PBEsol on HSE06 geometries predicts that Sc on Hf's site next to a vacancy of O in monoclinic HfO2 [P21/c] (charge +2, spin 1/2, on the O site with 3 Hf at a mean 2.08 Å, about C1 symmetry, nucleus: Hf with 7 O at 2.04 to 2.31 Å, 2.31 Å from the atom with the most spin) has a N↑ − N↓ in the atom's Voronoi cell of -0.006 electrons.